First-principles data

WRu3Al2, thin (110)-oriented layer, approx. thickness: 8 Å, orientation: {110} (parent cubic basis); r2SCAN; work function φ: 4.9 eV
CaAg2In (space group #194), (10-10)-oriented surface, 8.2 Å thick film; HSE06; work function φ: 3.4 eV
La3In2Ga2 (space group C2/m), (010) surface, 8.3 Å film; BEEF-vdW; work function φ: 3.3 eV
La2ScAg (space group #99), (110)-oriented surface, 5.0 Å thick film; r2SCAN+SOC; work function φ: 2.9 eV